When a Ga atom (bonded to 6 O; to 5 O without the defect; 2.66 Å from the defect) at interstitial H (charge -1; as a hydroxyl; nearest metals Ga at 2.2 Å, Ga at 2.5 Å, Ga at 2.7 Å, Zn at 2.8 Å and In at 3.0 Å) in amorphous InGaZnO4 is calculated with DFT-r2SCAN (remark: not checked against measurements; a learned potential made the glass; metals trap two of the electrons, and in HSE06 such forms are almost never as stable as charge +1; includes a lasting rearrangement of the glass; without the cell's charged background, about 0.2 eV higher per unit of positive charge; with the core hole its sign may differ), the Ga 1s binding energy shift in the initial-state approximation, relative to the Ga mean in the pristine film is -0.64 eV and the initial-state chemical shift of the Ga 1s XPS binding energy from the same atom's defect-free value is -0.55 eV.